Calculated properties

When a C atom (in a molecule with no bond to the surface; bonded to 3 H and C; one of 4 alike) of intact adsorbed Si(OEt)4 on α-cristobalite SiO2(101) with 4.9 single silanols per nm² (coverage 0.61 per nm²) is calculated with HSE06 ΔSCF on r²SCAN+rVV10 geometries (remark: not checked against measurements), the core-level C 1s binding-energy shift (relative to C bonded to 3 H and C in gaseous Si(OEt)4) is 0.22 eV. We ran PBEsol ΔSCF on r²SCAN+rVV10 geometries on a C atom (in C7H20NSi, which has no bond to the surface; bonded to 2 H, C and N; one of 2 alike) of reacted SiMe3(NEt2) (turned into C7H20NSi (with H from the slab, with no bond to the surface)) on Ru(0001) with 1 ML of H in fcc sites (surface coverage 0.99 nm⁻²) (remark: not checked against measurements; other products may be lower; the hole is probably overscreened in this small cell) and found that its core-level C 1s binding-energy shift (relative to C bonded to 2 H, N and C in gaseous SiMe3(NEt2), after adding the adsorbate-free surface's work function) is 0.70 eV.